Calculated properties

According to r2SCAN+U, TiV₃O₈ in P1 has a per-atom electron population of the occupied Ti(3d) states of 1.9, a mean energy of the filled titanium 3d states measured from the valence band edge of -4.82 eV, a per-atom electron population of the occupied V(3d) states of 2.9, a mean energy of the filled vanadium 3d states measured from the valence band edge of -4.11 eV, a per-atom electron population of the occupied O(2p) states of 4.9 and a mean energy of the filled oxygen 2p states measured from the valence band edge of -4.43 eV.

According to r2SCAN, Li4Pt2AlGe in P-4m2 has a per-atom electron population of the occupied Pt(5d) states of 9.2, a band center ε_5d − E_F of occupied Pt states of -3.57 eV, a per-atom electron population of the occupied Al(3p) states of 2.5, a band center ε_3p − E_F of occupied Al states of -2.93 eV, a per-atom electron population of the occupied Ge(4s) states of 1.5 and a band center ε_4s − E_F of occupied Ge states of -9.11 eV.

At the r2SCAN level, BaCu₄SnP₂ in P4/mmm shows a per-atom electron population of the occupied Ba(5p) states of 6.0, a band center ε_5p − E_F of occupied Ba states of -13.70 eV, a per-atom electron population of the occupied Cu(3d) states of 9.7, a band center ε_3d − E_F of occupied Cu states of -3.30 eV, a per-atom electron population of the occupied Sn(5s) states of 1.6 and a band center ε_5s − E_F of occupied Sn states of -7.54 eV.

According to r2SCAN, YPdGa2Al in I-4m2 has a per-atom electron population of the occupied Y(4d) states of 2.0, a band center ε_4d − E_F of occupied Y states of -2.15 eV, a per-atom electron population of the occupied Pd(4d) states of 9.3, a band center ε_4d − E_F of occupied Pd states of -3.39 eV, a per-atom electron population of the occupied Ga(4s) states of 1.0 and a band center ε_4s − E_F of occupied Ga states of -7.23 eV.

According to r2SCAN+rVV10, SrY₆Te₈ in Fm3̄m has a per-atom electron population of the occupied Y(4d) states of 2.1, a per-atom electron population of the occupied Te(5s) states of 1.7, a band center ε_5s − E_F of occupied Te states of -12.38 eV, a per-atom electron population of the occupied Te(5p) states of 4.6 and a band center ε_5p − E_F of occupied Te states of -4.03 eV.

At the r2SCAN level, Hf₃Nb₃Ru₁₀B₄ in Amm2 shows a per-atom electron population of the occupied Hf(5d) states of 2.8, a band center ε_5d − E_F of occupied Hf states of -2.76 eV, a per-atom electron population of the occupied Nb(4d) states of 4.0, a band center ε_4d − E_F of occupied Nb states of -2.97 eV, a per-atom electron population of the occupied Ru(4d) states of 7.2 and a band center ε_4d − E_F of occupied Ru states of -2.89 eV.

According to r2SCAN, strontium magnesium molybdate in C2/m has a per-atom electron population of the occupied Mo(4d) states of 3.3, a mean energy of the filled molybdenum 4d states measured from the valence band edge of -4.22 eV, a per-atom electron population of the occupied O(2p) states of 5.1 and a mean energy of the filled oxygen 2p states measured from the valence band edge of -2.02 eV.

At the r2SCAN level, CaGaNbO₅ in C2/c shows a per-atom electron population of the occupied Ga(4s) states of 0.4, a mean energy of the filled gallium 4s states measured from the valence band edge of -5.36 eV, a per-atom electron population of the occupied Ga(4p) states of 0.8, a mean energy of the filled gallium 4p states measured from the valence band edge of -3.17 eV, a per-atom electron population of the occupied Nb(4d) states of 2.5 and a mean energy of the filled niobium 4d states measured from the valence band edge of -3.49 eV.

According to r2SCAN, Zn₅Ga in P4/mmm has a per-atom electron population of the occupied Zn(3d) states of 10, a band center ε_3d − E_F of occupied Zn states of -7.89 eV, a per-atom electron population of the occupied Ga(4s) states of 1.4, a band center ε_4s − E_F of occupied Ga states of -6.12 eV, a per-atom electron population of the occupied Ga(4p) states of 2.6 and a band center ε_4p − E_F of occupied Ga states of -4.40 eV.

At the r2SCAN level, PbMg₃(CO₃)₄ in R32 shows a per-atom electron population of the occupied Pb(6s) states of 1.9, a mean energy of the filled lead 6s states measured from the valence band edge of -5.00 eV, a per-atom electron population of the occupied Pb(6p) states of 0.8, a mean energy of the filled lead 6p states measured from the valence band edge of -4.37 eV, a per-atom electron population of the occupied C(2p) states of 1.4 and a mean energy of the filled carbon 2p states measured from the valence band edge of -6.47 eV.

According to r2SCAN, ScNi2In2 in P-3m1 has a per-atom electron population of the occupied Sc(3d) states of 1.9, a band center ε_3d − E_F of occupied Sc states of -2.11 eV, a per-atom electron population of the occupied Ni(3d) states of 8.9, a band center ε_3d − E_F of occupied Ni states of -1.77 eV, a per-atom electron population of the occupied In(5s) states of 1.1 and a band center ε_5s − E_F of occupied In states of -6.18 eV.

According to r2SCAN, La₅Ag₂Au₅ in C2/m has a per-atom electron population of the occupied Au(5d) states of 9.6 and a band center ε_5d − E_F of occupied Au states of -4.88 eV.

At the r2SCAN level, Y2ZnGa2 in C2/m shows a per-atom electron population of the occupied Ga(4p) states of 2.7 and a band center ε_4p − E_F of occupied Ga states of -2.12 eV.

At the r2SCAN level, Y₈MgAg₂ in C2/m shows a per-atom electron population of the occupied Y(4d) states of 2.1, a band center ε_4d − E_F of occupied Y states of -1.01 eV, a per-atom electron population of the occupied Ag(4d) states of 9.7 and a band center ε_4d − E_F of occupied Ag states of -5.20 eV.

According to r2SCAN, Sr2NiPd3Ge4 in P-4m2 has a per-atom electron population of the occupied Ge(4p) states of 3.1 and a band center ε_4p − E_F of occupied Ge states of -3.02 eV.

At the r2SCAN level, Ta11Nb4B20 in Immm shows a per-atom electron population of the occupied Ta(5d) states of 4.0, a band center ε_5d − E_F of occupied Ta states of -3.86 eV, a per-atom electron population of the occupied Nb(4d) states of 4.1, a band center ε_4d − E_F of occupied Nb states of -4.42 eV, a per-atom electron population of the occupied B(2p) states of 2.5 and a band center ε_2p − E_F of occupied B states of -5.63 eV.

At the r2SCAN level, MgRhZn₄ in F4̄3m shows a per-atom electron population of the occupied Rh(4d) states of 8.9, a band center ε_4d − E_F of occupied Rh states of -1.73 eV, a per-atom electron population of the occupied Zn(3d) states of 10 and a band center ε_3d − E_F of occupied Zn states of -7.60 eV.

According to r2SCAN, BaIrGa3 in P-1 has a per-atom electron population of the occupied Ga(4p) states of 2.3 and a band center ε_4p − E_F of occupied Ga states of -3.21 eV.

According to r2SCAN, Sr₂NiAuN in P4/mmm has a per-atom electron population of the occupied Ni(3d) states of 8.7, a band center ε_3d − E_F of occupied Ni states of -2.21 eV, a per-atom electron population of the occupied Au(5d) states of 9.9, a band center ε_5d − E_F of occupied Au states of -4.86 eV, a per-atom electron population of the occupied N(2p) states of 4.5 and a band center ε_2p − E_F of occupied N states of -4.00 eV.

According to r2SCAN+U, ZnNiAl₄O₈ in R3m has a per-atom electron population of the occupied Zn(3d) states of 9.9, a mean energy of the filled zinc 3d states measured from the valence band edge of -4.55 eV, a per-atom electron population of the occupied Ni(3d) states of 8.1, a mean energy of the filled nickel 3d states measured from the valence band edge of -3.07 eV, a per-atom electron population of the occupied Al(3p) states of 0.7 and a mean energy of the filled aluminum 3p states measured from the valence band edge of -4.53 eV.

According to r2SCAN, Nb₂W₃ in I4/mmm has a per-atom electron population of the occupied Nb(4d) states of 4.2, a band center ε_4d − E_F of occupied Nb states of -2.24 eV, a per-atom electron population of the occupied W(5d) states of 4.9 and a band center ε_5d − E_F of occupied W states of -2.28 eV.

At the r2SCAN level, Y2Ru5Zn5 in Pmmm shows a per-atom electron population of the occupied Y(4d) states of 2.2, a band center ε_4d − E_F of occupied Y states of -2.47 eV, a per-atom electron population of the occupied Ru(4d) states of 7.6, a band center ε_4d − E_F of occupied Ru states of -2.38 eV, a per-atom electron population of the occupied Zn(3d) states of 9.9 and a band center ε_3d − E_F of occupied Zn states of -7.45 eV.

According to r2SCAN+U, iron tetrapolyvanadate in P2₁/c has a per-atom electron population of the occupied Fe(3d) states of 5.5, a mean energy of the filled iron 3d states measured from the valence band edge of -5.55 eV, a per-atom electron population of the occupied V(3d) states of 2.9, a mean energy of the filled vanadium 3d states measured from the valence band edge of -3.22 eV, a per-atom electron population of the occupied O(2p) states of 4.8 and a mean energy of the filled oxygen 2p states measured from the valence band edge of -2.30 eV.

At the r2SCAN level, Ca2Rh4GeP3 in P-4m2 shows a per-atom electron population of the occupied P(3p) states of 3.7 and a band center ε_3p − E_F of occupied P states of -4.68 eV.

At the r2SCAN level, Y2BeAlBO7 in P21 shows a per-atom electron population of the occupied O(2p) states of 5.0 and a mean energy of the filled oxygen 2p states measured from the valence band edge of -2.12 eV.

At the r2SCAN level, Ba₂Pt₂In₃ in C2/m shows a per-atom electron population of the occupied Ba(5p) states of 5.9, a band center ε_5p − E_F of occupied Ba states of -13.96 eV, a per-atom electron population of the occupied Pt(5d) states of 9.2, a band center ε_5d − E_F of occupied Pt states of -3.06 eV, a per-atom electron population of the occupied In(5s) states of 1.3 and a band center ε_5s − E_F of occupied In states of -5.60 eV.

According to r2SCAN+rVV10, PdSn4S3 in Pm has a per-atom electron population of the occupied Pd(4d) states of 9.4, a band center ε_4d − E_F of occupied Pd states of -3.15 eV, a per-atom electron population of the occupied Sn(5s) states of 1.7, a band center ε_5s − E_F of occupied Sn states of -6.29 eV, a per-atom electron population of the occupied Sn(5p) states of 1.9 and a per-atom electron population of the occupied S(3p) states of 4.6.

According to r2SCAN+rVV10, antiperovskite Rb₃OBr has a per-atom electron population of the occupied Rb(4p) states of 6.0, a mean energy of the filled rubidium 4p states measured from the valence band edge of -11.82 eV, a per-atom electron population of the occupied O(2p) states of 5.4, a mean energy of the filled oxygen 2p states measured from the valence band edge of -0.61 eV, a per-atom electron population of the occupied Br(4p) states of 5.7 and a mean energy of the filled bromine 4p states measured from the valence band edge of -4.37 eV.

At the r2SCAN+rVV10 level, C₆H₆S₆ in P2₁/c shows a per-atom electron population of the occupied C(2p) states of 3.2, a per-atom electron population of the occupied H(1s) states of 0.6, a mean energy of the filled hydrogen 1s states measured from the valence band edge of -6.58 eV, a per-atom electron population of the occupied S(3p) states of 4.0 and a mean energy of the filled sulfur 3p states measured from the valence band edge of -3.68 eV.

According to r2SCAN+U, CuCoF5 in C2/c has a per-atom electron population of the occupied Cu(3d) states of 9.1, a mean energy of the filled copper 3d states measured from the valence band edge of -2.45 eV, a per-atom electron population of the occupied Co(3d) states of 6.6, a mean energy of the filled cobalt 3d states measured from the valence band edge of -4.48 eV, a per-atom electron population of the occupied F(2p) states of 5.7 and a mean energy of the filled fluorine 2p states measured from the valence band edge of -2.54 eV.

According to r2SCAN, Sr3Pt4Zn4 in Immm has a per-atom electron population of the occupied Pt(5d) states of 9.5, a band center ε_5d − E_F of occupied Pt states of -2.98 eV, a per-atom electron population of the occupied Zn(3d) states of 10 and a band center ε_3d − E_F of occupied Zn states of -7.34 eV.

According to r2SCAN, GdY₃(PO₄)₄ in Cm has a per-atom electron population of the occupied P(3p) states of 1.0, a mean energy of the filled phosphorus 3p states measured from the valence band edge of -5.02 eV, a per-atom electron population of the occupied O(2p) states of 5.0 and a mean energy of the filled oxygen 2p states measured from the valence band edge of -2.59 eV.